First-principles data

We ran HSE06 hybrid DFT on nitrogen substituting for germanium with added hydrogen close to the interface between GeO2 and Ge(001) (4.0 angstroms inside the germanium from interface 1) (remark: one site in one model; this method missed its lab check) and found that its (0/-2) charge transition level above the Ge VBM is 0.56 eV.